* Pb(111) on top of Te4O9(0001): r2SCAN+rVV10 shortest distance across 2.91 Å, interface dipole -0.455 eV
* Pt(111) on top of BeSe(111)A: r2SCAN+rVV10 shortest distance across 2.31 Å
* FePt(001) on top of CuCrO2(1-102): r2SCAN+rVV10 shortest distance across 1.92 Å, interface dipole 0.611 eV
* IrSi(010) on top of NbBO4(100): r2SCAN+rVV10 shortest distance across 1.72 Å, interface dipole -0.0306 eV
* Al(111) on top of Ag3PS4(010): r2SCAN+rVV10 shortest distance across 2.46 Å, interface dipole -0.686 eV
* ZrSi2(010) on top of SiO2(101) (P4_32_12), fit 2: r2SCAN+rVV10 shortest distance across 2.00 Å, interface dipole -1.29 eV
* Ag2BaS2(0001) on top of Si(111): r2SCAN+rVV10 shortest distance across 2.25 Å
* Ta(110) on top of Ca3WO6(10-1): r2SCAN+rVV10 shortest distance across 2.14 Å, interface dipole 1.99 eV
* Au(100) on top of Sr2In2O5(100): r2SCAN+rVV10 shortest distance across 2.19 Å
* Al(100) on top of SrS(100): r2SCAN+rVV10 shortest distance across 2.52 Å, interface dipole 1.56 eV
* Pnnm CuSe2(101) on F-43m AlSb(100): r2SCAN+rVV10 shortest distance across 2.39 Å, interface dipole -0.177 eV
* Au(111) on top of Sr3BiN(100), fit 3: r2SCAN+rVV10 shortest distance across 2.09 Å, interface dipole 2.97 eV
* P63/mmc NbSe2(0001) on I41/amd YVO4(100): r2SCAN+rVV10 shortest distance across 2.90 Å, interface dipole -0.129 eV
* Cu(111) on top of ThS2(001): r2SCAN+rVV10 shortest distance across 2.40 Å, interface dipole 1.07 eV
* InTe(110) on top of KAuO2(011): r2SCAN+rVV10 shortest distance across 2.31 Å, interface dipole 0.799 eV
* R32 Ni3Se2(10-11) on P63/mmc BaAgSb(0001), fit 2: r2SCAN+rVV10 shortest distance across 2.86 Å, interface dipole 3.07 eV
* F-43m CuI(110) on Fd-3m C(100), fit 3: r2SCAN+rVV10 shortest distance across 1.92 Å
* PaAs2(001) on top of SrBi2Ta2O9(100): r2SCAN+rVV10 shortest distance across 2.04 Å, interface dipole 2.42 eV
* Ta2B(001) on top of LaYO3(100): r2SCAN+rVV10 shortest distance across 2.01 Å, interface dipole 2.65 eV
* Fd-3m C(110) on Pca21 ZrO2(100), fit 4: r2SCAN+rVV10 shortest distance across 1.40 Å
* Ti2GaC(10-10) on top of AgInSe2(101): r2SCAN+rVV10 shortest distance across 2.49 Å, interface dipole -0.810 eV
* Pd2Si(10-10) on top of ThSiO4(100): r2SCAN+rVV10 shortest distance across 1.74 Å, interface dipole 1.25 eV
* PtO2(110) on top of SiC2N4(110): r2SCAN+rVV10 shortest distance across 1.85 Å, interface dipole 0.557 eV
* Nb(110) on top of Na2O(110), fit 3: r2SCAN+rVV10 shortest distance across 2.04 Å, interface dipole 3.37 eV